First-principles data

Task: estimate the PBE+D3(BJ) result for AgGaSeTe [P3m1].
Answer: volume 26.4 Å³ per atom